Computed values

Within PBEsol, CdZnCe (P6̄2m) is found to have a density of 8.073 g/cm3, a mean NN distance of 2.858 angstrom, a unit cell dimension a of 7.086 angstrom, a lattice parameter c of 4.511 angstrom and an average distance from the Zn site to its 9 nearest neighbors of 2.949 angstrom.
Within r²SCAN, Ta₂HfSe₄ (C2/m) is found to have a density of 9.820 g/cm3, a mean NN distance of 2.626 angstrom, a unit cell dimension a of 14.30 angstrom, a lattice parameter b of 3.489 angstrom, a lattice parameter c of 6.375 angstrom and a ∠(a, c) of the conventional cell of 114.4 deg.
Within r²SCAN, VNbS₅ (P4/nmm) is found to have a density of 2.877 g/cm3, a mean NN distance of 2.146 angstrom, a unit cell dimension a of 8.203 angstrom, a lattice parameter c of 5.217 angstrom and a S-site bond distance averaged over the first neighbor shell of 2.143 angstrom.
CuScF₆ (R3̄m) was studied in PBEsol, where its density equals 4.532 g/cm3, its mean NN distance equals 1.929 angstrom, its unit cell dimension a equals 6.524 angstrom, its lattice parameter c equals 6.635 angstrom and its average distance from the Sc site to its 12 nearest neighbors equals 2.443 angstrom.
Ti₃AgNiRh (Amm2) was studied in r²SCAN, where its density equals 7.598 g/cm3, its mean NN distance equals 2.603 angstrom, its unit cell dimension a equals 2.932 angstrom, its lattice parameter b equals 4.571 angstrom, its lattice parameter c equals 13.47 angstrom and its Ti-site bond distance averaged over the first neighbor shell equals 2.854 angstrom.
GaCo₄Hf₃ (P4/mmm) was studied in PBEsol, where its density equals 12.32 g/cm3, its mean NN distance equals 2.621 angstrom, its unit cell dimension a equals 5.983 angstrom, its lattice parameter c equals 3.166 angstrom and its average distance from the Hf site to its 8 nearest neighbors equals 2.657 angstrom.
LaBiH2I4 (C2/m) was studied in rVV10, where its density equals 6.024 g/cm3, its mean NN distance equals 2.829 angstrom, its unit cell dimension a equals 32.05 angstrom, its lattice parameter b equals 4.183 angstrom, its lattice parameter c equals 7.241 angstrom and its ∠(a, c) of the conventional cell equals 103.1 deg.
In₃Te₂S₂ (C2/m) was studied in PBEsol, where its density equals 5.711 g/cm3, its mean NN distance equals 2.734 angstrom, its unit cell dimension a equals 15.17 angstrom, its lattice parameter b equals 4.009 angstrom, its lattice parameter c equals 6.991 angstrom and its ∠(a, c) of the conventional cell equals 114.7 deg.